How well do first-principles methods describe CoTe2 (Pa-3)?

Lattice constant a: lab: 6.318 Å (pyrite, synthesized under high pressure) | calculated: rev-vdW-DF2 6.282 Å; GGA-PBE 6.332 Å; r²SCAN 6.288 Å; GGA-PBEsol 6.204 Å